Calculated properties

crystal  system  theory  remark  result
amorphous In-Ga oxide (In:Ga = 2:1)  Ga atom (neighbours O at 1.87, 1.89, 1.95 and 1.98 Å; H at 1.93 Å; nearest metal In at 3.03 Å; 1.93 Å from the defect) at an O vacancy with one H 2.6 Å away (charge -1; as H on metal; the missing O was bonded to 3 In and 1 Ga; the metals nearest to the vacant site are In at 1.7 Å, Ga at 2.2 Å, In at 2.2 Å, Ga at 2.5 Å and Ga at 3.5 Å)  HSE06 ΔSCF on r²SCAN geometries  not checked against measurements; a learned potential made the glass; metals trap two of the electrons, and in HSE06 such forms are almost never as stable as charge +1; without the cell's charged background, about 0.2 eV higher per unit of positive charge  ΔBE(Ga 2p) relative to the Ga mean in the defect-free film 0.20 eV
Al2O3/Al0.25Ga0.75N(0001) interface  Ga atom (bonded to 3 N at 1.87 to 1.88 Å; 2.4 Å from the defect's centre; 3.3 Å into the Al0.25Ga0.75N from the interface at the Ga face (0001) of Al0.25Ga0.75N) at an N vacancy (charge +3; 4.0 Å into the Al0.25Ga0.75N from the interface at the Ga face (0001) of Al0.25Ga0.75N) in a stack  HSE06 ΔSCF  atoms' shifts narrowly missed their lab check; one small model of the interface; the glass has partly ordered  defect-induced shift in the Ga 2p binding energy of the same atom 2.04 eV